compound  system  functional  remark  energy relative to 2 perovskite SrTiO3 + 1 rock-salt SrO [meV per formula unit]
Ruddlesden-Popper-type Sr3Ti2O7  at equilibrium lattice parameters  HSE06 on r²SCAN+rVV10 geometries  not checked against measurements  -256.5